Computed values

## Gd1 I6 Sb1 in No. 5
HSE results
theoretical monolayer bandgap Eg: 3.40 eV

## Mo1 O2 in No. 160
HSE results
theoretical monolayer bandgap Eg: 1.46 eV

## Cl6 Pa1 Pb1 in No. 12
HSE results
theoretical monolayer bandgap Eg: 3.11 eV

## NaClO4·2H2O in No. 2
HSE results
theoretical monolayer bandgap Eg: 7.58 eV

## Pa2SCl8 in C2/m
r²SCAN+rVV10 results
theoretical monolayer bandgap Eg: 1.87 eV
theoretical monolayer direct band gap: 1.92 eV
theoretical monolayer band gap with spin-orbit coupling: 1.63 eV

## Cl3 Ti1 in No. 144
r²SCAN+U+rVV10 results
theoretical monolayer bandgap Eg: 1.93 eV
theoretical monolayer direct band gap: 1.94 eV

## CoPt3O8 in R-3m
HSE results
theoretical monolayer bandgap Eg: 2.34 eV

## Cr2 O8 Pt1 in No. 12
HSE results
theoretical monolayer bandgap Eg: 2.26 eV

## Br6 Ce1 Tl2 in No. 148
HSE results
theoretical monolayer bandgap Eg: 2.36 eV

## F3 Sb1 in No. 129
r²SCAN+rVV10 results
theoretical monolayer bandgap Eg: 4.36 eV
theoretical monolayer band gap with spin-orbit coupling: 4.02 eV

## Br2 C1 Y2 in No. 164
HSE results
theoretical monolayer bandgap Eg: 1.61 eV

## Cr2 F12 Zn1 in No. 2
HSE results
theoretical monolayer bandgap Eg: 2.89 eV